Calculated properties

At the r²SCAN ΔSCF on r²SCAN+rVV10 geometries level, a surface Ta atom (bonded to 2 H and 10 Ta; level with the adsorbate-free surface's top heavy atom; one of 2 alike) beside reacted SiH3(NiPr2) (split into C6H14NSi (on Ta) and 3 × H (on Ta)) on Ta(110) (clean surface) (adsorbate coverage of 0.81 per nm²) (remark: its lab check passed, but had no case like this; other products may be lower) shows a Ta 4f7/2 binding energy (referenced to the Fermi level, calibrated to one measured line) of 22.06 eV, a Ta 4f7/2 core-level shift with respect to the substrate line of 0.49 eV, an initial-state Ta 4f7/2 chemical shift referenced to the substrate signal of 0.56 eV and a Ta 4f7/2 core-level shift from the substrate line (final-state part only) of -0.07 eV.